First-principles data

BeZnCdTe3 (space group #9) | DFT-PBEsol | K0 50 GPa
ordered Zr0.5Ti0.5PCl (space group #6) | rVV10 | K0 33 GPa
HfSn2S6 (space group #148) | PET-OMat-S+D3(BJ) (machine-learned potential) | K0 41 GPa
BaSr3S4 (space group Pm-3m) | PBE+D3 (remark: doubtful) | K0 51 GPa
ordered In0.75Ga0.25N (space group #215) | SevenNet-l3i5+D3(BJ) (machine-learned potential) | K0 142 GPa
MgSnAs2 (space group R3m) | SevenNet-l3i5 (machine-learned potential) | K0 43 GPa
ordered AlAs0.75Sb0.25 (space group #25) | DFT-PBEsol | K0 67 GPa
β-Sn3N4 (space group P63/m) | DFT-PBEsol | K0 117 GPa [experiment: Sn3N4 (γ, spinel, Fd-3m): bulk modulus = 149 GPa (equation of state)]
Al3Co (space group #221) | PET-OMat-S (machine-learned potential) | K0 132 GPa
In2Al5AsSb3P3 (space group Cm) | PET-MAD-S 1.6 (machine-learned potential) | K0 60 GPa
Ta6SnSb (space group #200) | DFT-PBE | K0 184 GPa
SnPbSi4Ge6 (space group #8) | GFN1-xTB (tight binding) | K0 71 GPa
Ag2Cu2Al (space group #160) | PET-MAD-S 1.6 (machine-learned potential) | K0 106 GPa
NaLiBa2Pd2H6 (space group P-3m1) | DFT-PBEsol | K0 41 GPa
ordered LiGaTe0.5Se1.5 (space group #42) | PET-OMat-S (machine-learned potential) | K0 35 GPa
Hf5CP2N2 (space group Cm) | PET-OMat-S (machine-learned potential) | K0 178 GPa
ordered In0.75Ga0.25Se0.25S0.75 (space group #6) | PET-OMat-S+D3(BJ) (machine-learned potential) | K0 30 GPa
Mo (space group #229) | DFT-r2SCAN | K0 272 GPa [experiment: bulk modulus = 272.5 GPa (298 K, isothermal)]
Ga3Te4 (space group #227) | DFT (LDA) | K0 52 GPa
B1 AlAs | GFN1-xTB (tight binding) | K0 92 GPa [experiment: AlAs (zincblende, F-43m): bulk modulus = 77 GPa]
Cd2Zn2Te3Se (space group R3m) | Stillinger-Weber (force field) | K0 50 GPa
Ti2CuAl (space group #123) | DFT-PBEsol | K0 129 GPa
Li2IrReO6 (space group #148) | MACE-MPA-0 (machine-learned potential) | K0 152 GPa
Au3NbSeS3 (space group #160) | DFT-PBE | K0 35 GPa